- W7Co in Im-3m: LDA magnetic moment per atom 0.1 μB/atom
- In3AlP2N2 in Cm: r²SCAN formation enthalpy -0.2 eV/atom
- La3YO6 in P3m1, -0.5% (0001) biaxial strain: HSEsol theoretical smallest direct gap 5.478 eV
- SrRuS3 in Imma: MACE-MPA-0 (machine-learned potential) (remark: doubtful: it relaxed to a cell whose proportions differ from the given one's by over 8%; without LO-TO splitting) top zone-centre optical mode 338 cm-1
- ordered AlP0.5As0.5 in R3m: GFN1-xTB (tight binding) volume 21 Å3/atom
- Sb2Te3, two-dimensional structure: revPBE+D3(BJ) (remark: without LO-TO splitting) top zone-centre optical mode 187 cm-1
- YScTa2O8 in P2, -1.6% (001) biaxial strain: GGA-PBEsol volume 12 Å3/atom
- PtNi3 in Cmmm: WC magnetic moment per atom 0.5 μB/atom; vs lab value: Ni0.75Pt0.25 (alloy): saturation moment per atom = 0.44 μB
- GaAlNAs in Pmm2, on the lattice of GaAlNP: SCAN DOS within ~0.2 eV of EF 0.090 states/eV per atom
- Mg6S4TeSe in P3: GGA-PBE electron band mass 0.24 mₑ
- Sb2PCl in P3m1: GGA-PBEsol a 3.790 Å, lattice constant c 23.79 Å, calculated density 5.219 g/cc, ⟨dNN⟩ 2.785 Å, min. P–1NN distance 2.585 Å, first-shell P bond distance (max.) 2.637 Å
- In3NAsSb in P3m1, +1.6% biaxial strain in the (0001) plane: LDA (remark: doubtful: it includes the strain energy of another functional's geometry) E_strain 6.656 meV/atom
- Ag5CuSn2 in Pmm2: PET-OMat-S (machine-learned potential) formation enthalpy 0.0 eV/atom
- ordered Sn0.5Ge0.25Si0.25 in Pm, strained +3.6% in shear between [010] and [100]: PBE+D3 DOS within ~0.4 eV of EF 0.091 states/eV per atom, E_strain 3.709 meV/atom, shearing stress 1.170 GPa
- PdCuAl4 in P4/mmm: GGA-PBE formation enthalpy -0.3 eV/atom
- AgInPBr in P2/m: GGA-PBEsol a 6.878 Å, b lattice parameter 3.913 Å, lattice constant c 9.724 Å, calculated density 6.369 g/cc, ⟨dNN⟩ 2.652 Å, angle between the a and c axes of the conventional cell 94.33 °
- MnZnTe2 in P-6m2: LDA DOS within ~0.2 eV of EF 0.547 states/eV per atom, mean Fermi velocity ⟨vF⟩ 2.377 10⁵ m/s, spin polarisation near the Fermi level -16.12 %, maximum site-projected spin moment 3.950 μ_B
- ordered Al0.75In0.25N in Cmmm: r2SCANh theoretical Eg 4.8 eV
- Ba2SrSi6N2O12 in P3, at p = 6 GPa: HSE06@PBE theoretical smallest direct gap 6.876 eV
- RbLaZr2O6 in Amm2, +2.4% (001) biaxial strain: GGA-PBE first-shell Zr bond distance (max.) 2.176 Å, ε⊥ (normal to the (001) plane) -1.632 %
- SbVN2Cl2, two-dimensional structure, biaxial in-plane strain ε = -1.6%: GGA-PBEsol ⟨dNN⟩ 2.233 Å, vertical height h between the lowest and highest atoms 6.326 Å, min. Cl–1NN distance 2.586 Å, first-shell Cl bond distance (max.) 2.834 Å
- ordered Fe2As0.5P0.5 in P4mm, +1.2% (001) biaxial strain: GGA-PBEsol magnetic moment per atom 0.0 μB/atom
- GaB5P6 in Cm: PBE+D3(BJ) (remark: doubtful: it includes the strain energy of another functional's geometry) formation enthalpy -0.3 eV/atom
- ordered Al0.5Ga0.5As in Pm: GGA-PBEsol calculated density 4.488 g/cc, ⟨dNN⟩ 2.452 Å, a 9.552 Å, b lattice parameter 4.004 Å, lattice constant c 9.552 Å, angle between the a and c axes of the conventional cell 92.86 °
- TiCo2Hg in Fm-3m, constrained to the TiCo2Sn lattice: GGA-PBE bulk elastic modulus 159 GPa
- CaZn3O4 in R3m: rigid-ion Morse (force field) volume 13 Å3/atom
- V3CrO8 in Immm: r²SCAN DOS within ~0.4 eV of EF 0.354 states/eV per atom, spin polarisation near the Fermi level 98.83 %, maximum site-projected spin moment 2.678 μ_B
- ordered In0.5Al0.5N in P3m1: MACE-MPA-0 (machine-learned potential) formation enthalpy -0.6 eV/atom
- AuMn in Pm-3m: GGA-PBEsol (remark: not the ground state) volume 16 Å3/atom
- Zn3GeO4 in Cm: rev-vdW-DF2 calculated density 5.274 g/cc, ⟨dNN⟩ 1.942 Å, a 5.616 Å, b lattice parameter 5.475 Å, lattice constant c 6.984 Å, angle between the a and c axes of the conventional cell 102.7 °
- FeCl2 in C2/m, +1.5% uniaxial strain along [010]: rev-vdW-DF2 (remark: not the ground state) a 6.190 Å, b lattice parameter 3.495 Å, lattice constant c 6.103 Å, calculated density 3.385 g/cc, ⟨dNN⟩ 2.455 Å, min. Cl–1NN distance 2.455 Å; vs lab value: unstrained FeCl2 (CdCl2 type, R-3m): density = 3.16 g/cm³ (artificial material)
- LaAlPb in I41md: PET-OMat-S (machine-learned potential) (remark: without LO-TO splitting) top zone-centre optical mode 288 cm-1